compound  case  method  remark  log₁₀ of the reaction probability per gas-surface collision at 300 °C, without blocking by the layer
the reaction Ru(C2H5)Cp(CO)2* → Ru(C2H5)Cp(CO)* + CO* on Ru(0001) precovered with 10.1 O per nm²  1.59 nm² cell  harmonic transition-state theory on optB88-vdW//rev-vdW-DF2  the same calculation in rev-vdW-DF2 missed its lab check on clean surfaces' barriers; any barrier to entering the layer is left out; may be too fast, as any rise to the separated fragments isn't counted  0.0